- Cd2 Cl6 Sr1 (space group Pbcn): G₀W₀@r²SCAN theoretical smallest vertical QP gap minus fundamental QP gap (G₀W₀ without e–h interaction) 0.00 eV
- Ba2(CN2)I2 (space group C2/m): G₀W₀@r²SCAN theoretical smallest vertical QP gap minus fundamental QP gap (G₀W₀ without e–h interaction) 0.18 eV
- Ba1 Hf1 N2 (space group P4/nmm): G₀W₀@r²SCAN theoretical smallest vertical QP gap minus fundamental QP gap (G₀W₀ without e–h interaction) 0.00 eV
- O5 W1 Zr1 (space group C2/c): G₀W₀@r²SCAN theoretical smallest vertical QP gap minus fundamental QP gap (G₀W₀ without e–h interaction) 0.03 eV
- Li5 O5 Ta1 (space group C2/m): G₀W₀@r²SCAN theoretical smallest vertical QP gap minus fundamental QP gap (G₀W₀ without e–h interaction) 0.22 eV
- N1 O6 Ta3 (space group Cm): G₀W₀@r²SCAN theoretical smallest vertical QP gap minus fundamental QP gap (G₀W₀ without e–h interaction) 0.40 eV
- Ca1 O3 Pt1 (space group Cmcm): G₀W₀@r²SCAN theoretical smallest vertical QP gap minus fundamental QP gap (G₀W₀ without e–h interaction) 0.15 eV
- scheelite calcium tungsten oxide: G₀W₀@r²SCAN theoretical smallest vertical QP gap minus fundamental QP gap (G₀W₀ without e–h interaction) 0.00 eV
- monoclinic aluminium niobate: G₀W₀@r²SCAN theoretical smallest vertical QP gap minus fundamental QP gap (G₀W₀ without e–h interaction) 0.22 eV
- CaSc<sub>2</sub>O<sub>4</sub> (calcium scandate) (space group Pnma): G₀W₀@r²SCAN theoretical smallest vertical QP gap minus fundamental QP gap (G₀W₀ without e–h interaction) 0.00 eV
- Mg5 O6 Zn1 (space group C2/m): G₀W₀@r²SCAN theoretical smallest vertical QP gap minus fundamental QP gap (G₀W₀ without e–h interaction) 0.44 eV